Calculated properties

At the r²SCAN+rVV10 level, the Ir(111)/Pca2_1-Hf0.5Zr0.5O2(111)/Ir(111) junction in short circuit (6 cation planes thick, ordered alloy, fcc Ir strained to fit the film, abrupt single-domain model, polarization counted from cubic fluorite, with 1/2 O removed and 1/2 F added for each outermost cation at its top interface, polarized away from the top interface, at the interface that the polarization points toward) (remark: not checked against measurements) shows an areal density of Hf(film)–Ir(electrode) contacts of 13.3 per nm², a min. contact length (film Hf to electrode Ir) of 2.94 angstrom and an average Hf(film)–Ir(electrode) contact distance of 3.26 angstrom.